Calculated properties

* CoNi3Pt4Si4 (space group #6), neutral missing Si atom (next to 2 Co, 4 Ni and 3 Pt), 24-atom cell, from the pure elements: OFR2 (remark: doubtful: it includes the strain energy of another functional's geometry) defect formation energy 2.8 eV
* AuGeLaZn2(100) (space group #107), 6.3 Å film: r²SCAN+SOC (remark: doubtful: the cell's symmetry or starting geometry may have kept it from a lower structure) surface energy per unit area 1.2 J m-2
* Cu4Pd5W(110) (space group #123), 3.9 Å film: SG4 (remark: doubtful: it includes the strain energy of another functional's geometry) surface energy per unit area 2.1 J m-2
* CaSiZn (space group #194), neutral missing Si atom, 54-atom cell: HSE06 DOS within ~0.4 eV of E_F 0.263 states/eV per atom
* Ag2Ba (space group #191): r²SCAN+SOC (remark: doubtful: it includes the strain energy of another functional's geometry) formation energy -0.3 eV/atom
* Au3PdY2Zn10 (space group #8): PET-MAD-S 1.6 (machine-learned potential) formation energy -0.4 eV/atom
* BaBi2O6 (space group Fddd), Mo substituting for Bi, 1 in 8: r²SCAN+rVV10+SOC (remark: doubtful: it includes the strain energy of another functional's geometry) ΔE_sub -4.9 eV
* Al2Ga3Y(11-20) (space group #164), 11.3 Å film: r2SCAN computed E_gap 0.0 eV
* InMgPdTi (space group #99), neutral missing In atom, 32-atom cell, from the pure elements: r2SCAN defect formation energy 1.6 eV
* TiW (space group #139), Hf substitutional on Ti (14-fold site), 1 in 16: r2SCAN ΔE_sub 0.4 eV
* ScBiSb2Te6 (space group Cm), neutral Sb vacancy (site 1 of 2), 30-atom cell: HLE17 (remark: doubtful: the moment doesn't fit the electron count, so bands are partly filled on this k-mesh) net spin magnetisation per cell 1.429 μB, maximum local spin moment 0.175 μB
* Ba3PSb2 (space group #189): r2SCAN formation energy -1.2 eV/atom
* CrN5Nb4(001) (space group #87), 8.6 Å film: r²SCAN+rVV10 (remark: doubtful: it includes the strain energy of another functional's geometry) surface energy per unit area 1.8 J m-2
* ordered AgAlS1.5Te0.5 (space group #5), Se substitutional on S (site 2 of 2), 5.56% Se: DD-r²SCANH (remark: doubtful: differences from other cells or methods may come from unequal k-meshes, smearings or other settings) computed maximum gap around the Fermi energy 3.099 eV, computed energy gap between occupied and unoccupied states 3.099 eV
* Ca2Pt7GaP3 (space group I-4m2), neutral Pt vacancy (site 1 of 4), 26-atom cell: r2SCAN average outward relaxation of the first-neighbor shell around the defect -0.025 Å, maximum host-atom displacement Δr_max 0.088 Å
* GaPd2Sr (space group #194), neutral H interstitial, 32-atom cell: SOGGA DOS within ~0.4 eV of E_F 0.437 states/eV per atom
* InGa2As2Sb (space group Imm2), (100) surface, 4.2 Å film: PBEsol ionisation energy 5.1 eV
* AlV3 (space group #65), neutral missing vanadium atom (next to 4 Al and 10 V), 36-atom cell, Al-rich: WC (remark: doubtful: it includes the strain energy of another functional's geometry) defect formation energy 2.3 eV
* Cr4HfMo (space group #216), neutral missing Cr atom, 24-atom cell, from the pure elements: PBEsol defect formation energy 2.6 eV
* Ag2HgGeSSe3 (space group Cm), (010) surface, 12.4 Å film: PET-MAD-S 1.6+D3(BJ) (machine-learned potential) surface energy per unit area 0.5 J m-2
* InMgNSc2 (space group #123), neutral missing In atom, 30-atom cell, from the pure elements: PBEsol defect formation energy 3.2 eV
* CdHg4Se3Te2 (space group Imm2), (100) surface, 6.7 Å film: HSE06 computed E_gap 1.2 eV
* Ba4Cu3O6Se (space group #229), neutral O self-interstitial, 28-atom cell: r²SCAN+D3(BJ)-ATM DOS within ~0.4 eV of E_F 0.149 states/eV per atom
* CaCu4Mg2 (space group #139), neutral Ca-on-Mg antisite, 28-atom cell, from the pure elements: AM05 (remark: doubtful: it includes the strain energy of another functional's geometry) defect formation energy 0.8 eV
* Co3V (space group #221), W substitutional on vanadium, 1 in 8: PBEsol ΔE_sub 0.5 eV
* SnTeS4 (space group P2/m), sheet, 2 layers: r²SCAN+D3(BJ) ionisation energy 6.1 eV
* Nb3WMo2 (space group Cmmm), neutral Nb-on-Mo antisite, 24-atom cell: r2SCAN DOS within ~0.4 eV of E_F 0.737 states/eV per atom
* Ge3Y5 (space group #193), Ag substitutional on Ge, 1 in 12: r2SCAN ΔE_sub 2.4 eV
* Cr5V3 (space group #123): r2SCAN lattice parameter a 2.873 Å, lattice constant c 11.56 Å
* Ba4Mg3(101) (space group #139), 12.5 Å film: PBEsol surface energy per unit area 0.5 J m-2
* Se8Sn3Zr (space group #10), 2D slab, 2 layers: r²SCAN+D3(BJ)-ATM computed E_gap 0.5 eV
* Nb3ScTa5 (space group #44): PBEsol computed E_gap 0.0 eV